1. β-ZrI2: r²SCAN+rVV10 mean Bader atomic volume of zirconium 17.4 Å^3, mean Bader atomic volume of iodine 39.6 Å^3
2. SrPd2Zn2 (space group I4/mmm): r2SCAN mean Bader atomic volume of strontium 18.7 Å^3, mean Bader atomic volume of palladium 23.1 Å^3, mean Bader atomic volume of zinc 16.8 Å^3
3. Mg (space group R-3m): r2SCAN mean Bader atomic volume of magnesium 19.9 Å^3
4. Mo2IrPd (space group Pmm2): r2SCAN mean Bader atomic volume of molybdenum 13.3 Å^3, mean Bader atomic volume of iridium 17.4 Å^3, mean Bader atomic volume of palladium 15.3 Å^3
5. Ti3Fe2Ag (space group P4/mmm): r2SCAN mean Bader atomic volume of titanium 10.7 Å^3, mean Bader atomic volume of iron 17.1 Å^3, mean Bader atomic volume of silver 21.7 Å^3
6. ZrNiPdAl (space group P6_3mc): r2SCAN mean Bader atomic volume of zirconium 13.8 Å^3, mean Bader atomic volume of nickel 18.1 Å^3, mean Bader atomic volume of palladium 22.8 Å^3, mean Bader atomic volume of aluminum 8.5 Å^3
7. CaRhAs (space group P213): r2SCAN mean Bader atomic volume of calcium 14.7 Å^3, mean Bader atomic volume of rhodium 25.6 Å^3, mean Bader atomic volume of arsenic 24.1 Å^3
8. Cu5Au4 (space group P-1): r2SCAN mean Bader atomic volume of copper 11.5 Å^3, mean Bader atomic volume of gold 17.9 Å^3
9. MgZnGe (space group Pnma): r2SCAN mean Bader atomic volume of magnesium 6.7 Å^3, mean Bader atomic volume of zinc 16.3 Å^3, mean Bader atomic volume of germanium 29.9 Å^3
10. ScMnCoGe2 (space group I-4m2): r2SCAN mean Bader atomic volume of scandium 11.7 Å^3, mean Bader atomic volume of manganese 12.3 Å^3, mean Bader atomic volume of cobalt 14.0 Å^3, mean Bader atomic volume of germanium 19.6 Å^3
11. CaNi2GeAs (space group I4mm): r2SCAN mean Bader atomic volume of calcium 13.1 Å^3, mean Bader atomic volume of nickel 14.0 Å^3, mean Bader atomic volume of germanium 19.1 Å^3, mean Bader atomic volume of arsenic 21.3 Å^3
12. Na2Mg2BiAs (space group P4mm): r²SCAN+rVV10 mean Bader atomic volume of sodium 11.1 Å^3, mean Bader atomic volume of magnesium 7.3 Å^3, mean Bader atomic volume of bismuth 62.3 Å^3, mean Bader atomic volume of arsenic 54.0 Å^3
13. NaAgZr2F11 (space group P-1): r2SCAN mean Bader atomic volume of sodium 8.7 Å^3, mean Bader atomic volume of silver 15.2 Å^3, mean Bader atomic volume of zirconium 9.6 Å^3, mean Bader atomic volume of fluorine 16.0 Å^3
14. NaRhCl4 (space group C2/c): r²SCAN+rVV10 mean Bader atomic volume of sodium 9.2 Å^3, mean Bader atomic volume of rhodium 13.2 Å^3, mean Bader atomic volume of chlorine 29.1 Å^3
15. Na2TcH9 (space group P-62m): r2SCAN mean Bader atomic volume of sodium 9.6 Å^3, mean Bader atomic volume of technetium 12.6 Å^3, mean Bader atomic volume of hydrogen 8.6 Å^3
16. Ag2PdF4 (space group I4/mmm): r2SCAN mean Bader atomic volume of silver 17.5 Å^3, mean Bader atomic volume of palladium 18.7 Å^3, mean Bader atomic volume of fluorine 12.7 Å^3
17. MgFe2(PO4)2 (space group C2/c): r²SCAN+U mean Bader atomic volume of magnesium 5.1 Å^3, mean Bader atomic volume of iron 10.7 Å^3, mean Bader atomic volume of phosphorus 2.7 Å^3, mean Bader atomic volume of oxygen 14.7 Å^3
18. SiAsS3 (space group C2/m): r²SCAN+rVV10 mean Bader atomic volume of silicon 6.1 Å^3, mean Bader atomic volume of arsenic 18.2 Å^3, mean Bader atomic volume of sulfur 29.1 Å^3
19. Ta2VRh (space group P4/mmm): r2SCAN mean Bader atomic volume of tantalum 16.1 Å^3, mean Bader atomic volume of vanadium 11.7 Å^3, mean Bader atomic volume of rhodium 18.7 Å^3
20. C11H9Cl2N3O (space group P-1): r²SCAN+rVV10 mean Bader atomic volume of carbon 8.8 Å^3, mean Bader atomic volume of hydrogen 5.7 Å^3, mean Bader atomic volume of oxygen 17.0 Å^3, mean Bader atomic volume of nitrogen 14.1 Å^3, mean Bader atomic volume of chlorine 27.6 Å^3
21. MgZn10In (space group Pmmm): r2SCAN mean Bader atomic volume of magnesium 7.4 Å^3, mean Bader atomic volume of zinc 16.6 Å^3, mean Bader atomic volume of indium 23.8 Å^3
22. Sc5TiAu6 (space group Immm): r2SCAN mean Bader atomic volume of scandium 10.8 Å^3, mean Bader atomic volume of titanium 13.6 Å^3, mean Bader atomic volume of gold 26.9 Å^3
23. Rb2NpCl6 (space group Fm-3m): r²SCAN+U mean Bader atomic volume of rubidium 30.4 Å^3, mean Bader atomic volume of neptunium 17.9 Å^3, mean Bader atomic volume of chlorine 34.4 Å^3
24. C14H17N5OS2Zn (space group P-1): r²SCAN+rVV10 mean Bader atomic volume of zinc 10.7 Å^3, mean Bader atomic volume of carbon 9.2 Å^3, mean Bader atomic volume of oxygen 14.0 Å^3, mean Bader atomic volume of nitrogen 15.4 Å^3, mean Bader atomic volume of hydrogen 6.5 Å^3, mean Bader atomic volume of sulfur 32.5 Å^3
25. Zr2Cu4Zn5 (space group Fmmm): r2SCAN mean Bader atomic volume of zirconium 15.8 Å^3, mean Bader atomic volume of copper 15.3 Å^3, mean Bader atomic volume of zinc 14.9 Å^3
26. Cs3PbCo2F9 (space group P-3m1): r²SCAN+U mean Bader atomic volume of cesium 30.5 Å^3, mean Bader atomic volume of lead 20.0 Å^3, mean Bader atomic volume of cobalt 9.5 Å^3, mean Bader atomic volume of fluorine 14.1 Å^3
27. ScNiZnIn (space group F-43m): r2SCAN mean Bader atomic volume of scandium 11.1 Å^3, mean Bader atomic volume of nickel 17.5 Å^3, mean Bader atomic volume of zinc 16.4 Å^3, mean Bader atomic volume of indium 19.8 Å^3
28. VNiIr2 (space group R-3m): r2SCAN mean Bader atomic volume of vanadium 8.7 Å^3, mean Bader atomic volume of nickel 11.4 Å^3, mean Bader atomic volume of iridium 16.0 Å^3
29. Sc7Sn3C2 (space group Cmmm): r2SCAN mean Bader atomic volume of scandium 11.9 Å^3, mean Bader atomic volume of tin 38.3 Å^3, mean Bader atomic volume of carbon 17.2 Å^3
30. CaYAuIn (space group P4mm): r2SCAN mean Bader atomic volume of calcium 14.9 Å^3, mean Bader atomic volume of yttrium 16.7 Å^3, mean Bader atomic volume of gold 33.1 Å^3, mean Bader atomic volume of indium 37.1 Å^3
31. La5Mg8Sn8 (space group C2/m): r2SCAN mean Bader atomic volume of lanthanum 25.8 Å^3, mean Bader atomic volume of magnesium 8.3 Å^3, mean Bader atomic volume of tin 49.9 Å^3
32. Y5BiSb4 (space group R-3m): r²SCAN+rVV10 mean Bader atomic volume of yttrium 16.9 Å^3, mean Bader atomic volume of bismuth 43.9 Å^3, mean Bader atomic volume of antimony 42.5 Å^3